compound & case & functional & remark & E_ads of the molecule (negative = bound) [eV] \\
\hline
a-Si3N4 surface bearing 4.3 NH2 groups and 4.3 NH groups per nm² & HfCl4 adsorbed on a full inhibitor layer of butanoic acid (bound by nPrCOOH + NH2* → C4H7O2* + NH3; 4.3 per nm²), less one molecule per cell,, 1.16 nm² periodic slab model & ωB97M-V//r2SCAN+rVV10 & not checked against measurements; one patch of a glass that a learned potential made; the slab has a lower form & -1.66 \\
amorphous SiO2 with 4.1 OH per nm² & WF6 adsorbed on a full inhibitor layer of (dimethylamino)trimethylsilane (bound by SiMe3(NMe2) + H* → SiC3H9* + C2H7N; 2.8 per nm²), 1.45 nm² cell & optB88-vdW//r2SCAN+rVV10 & not checked against measurements; one patch of a glass that a learned potential made; the slab has a lower form & -0.43 \\
amorphous Al2O3 with 7.2 OH per nm² & hexanethiol adsorbed, 1.11 nm² cell & ωB97M-V//r2SCAN+rVV10 & not checked against measurements; crowded by its periodic images; one patch of a glass that a learned potential made; the slab has a lower form & -1.23 \\
clean (110) facet of W & (cyclopentadienyl)tris(dimethylamido)hafnium adsorbed on a full inhibitor layer of N,N-dimethylaniline (bound by PhNMe2 → C8H10N* + ½ H2; 2.0 per nm²), 1.48 nm² periodic slab model & r2SCAN+rVV10 & not checked against measurements & -0.94 \\